Simulation summary

Mg2CoH4 (Cmcm, #63) was studied in r2SCAN, where its Co quadrupolar coupling constant CQ (absolute value) equals 18.0 MHz and its highest zero-field quadrupole resonance frequency of the Co nuclei equals 3.73 MHz.